{"compound": "bare NiSi(010), in the setting Pnma, whose b is the shortest axis", "system": "Zn atom (in C2H5Zn; bonded to C, and to 2 Si and 2 Ni of the surface) of reacted ZnEt2 (split into C2H5Zn (on Ni and Si) and C2H5 (on Si)), coverage 0.44 per nm²", "method": "PBEsol ΔSCF on r2SCAN+rVV10 geometries", "remark": "not checked against measurements; the thin slab distorts; the surface is metastable, as it has a lower form; other products may be lower", "core-level Zn 2p3/2 binding-energy shift (relative to Zn bonded to 2 C in gaseous ZnEt2, after adding the adsorbate-free surface's work function) [eV]": -2.37}
{"compound": "wurtzite Al0.75Sc0.25N with 16.7% Ga on the cation sublattice", "system": "(0001) film, 0% epitaxial strain, one Al28Sc12Ga8N48 SQS supercell, single-domain state", "method": "DFT (LDA)", "remark": "not checked against measurements", "piezoelectric constant e33 [C/m²]": 2.20, "piezoelectric constant e31 [C/m²]": -0.73, "piezoelectric constant e15 [C/m²]": -0.31, "piezoelectric constant e31,f of a clamped film [C/m²]": -1.91}